Calculated properties

According to DFT-r2SCAN, a (100) slab of FrAsSe$_3$ (P2$_1$) (19.8 Å thin film) has a CBM depth below vacuum of 3.07 eV. According to DFT-PBEsol, the (11-20) surface of Cd3ZnS2Te2 (P3m1) (10.7 Å film) has a CBM depth below vacuum of 4.09 eV.